DFT results

- RaSb2O6 [C2/m]: r2SCAN computed electronic band gap 3.53 eV
- ordered Na0.5Li0.5BaH3 [P4/mmm, #123], neutral vacant sodium site (VNa), 40-atom supercell, referenced to the pure elements: r2SCAN defect formation energy 3.16 eV